First-principles data

r2SCAN+rVV10 gives NaCu2TaSe4 (P-42m) a lowest optical phonon frequency at Γ of 65 cm⁻¹ and a highest Γ-point phonon frequency including LO–TO splitting of 309 cm⁻¹. r²SCAN predicts that Li3H2F (Cmc21) has a static dielectric constant ε_0 of 5.5. anisotropic Eliashberg theory in r2SCAN predicts that PtCuAl2 (Fm-3m) has a r2SCAN superconducting critical temperature from the anisotropic Eliashberg equations of 0.4 K. r²SCAN predicts that Hf2MoB2 (Cmmm) has a ΔH_f of -0.61 eV atom⁻¹. r2SCAN+rVV10 gives La2MgO4 (Cmce) a hole effective mass in the heaviest direction of 9.01 m_0, an energy separation between the highest and second-highest valence bands at the VBM k-point of 0.07 eV, a smallest splitting between the lowest and next conduction bands near the conduction band minimum of 0.84 eV and a minimum VB1–VB2 splitting over states near the VBM of 0.00 eV. r2SCAN+rVV10 predicts that CsNi2Te2 (I4/mmm) has a ΔH_f of -0.48 eV atom⁻¹. r²SCAN gives Zr5C3S (P63mc) a magnetization M of 0.00 μB per atom. r²SCAN gives Li2CdZnF6 (R3) an atomic volume of 11.0 Å^3/atom.